Calculated properties

According to r²SCAN+rVV10, AlCsS2 (C2/c, monoclinic) has a formation energy of -1.56 eV/atom.
According to DD-r²SCANH with spin-orbit coupling, Ga2PtTe4 (I4/m, tetragonal) has an excess of the least direct gap over the band gap by DD-r2SCANH of 0.43 eV.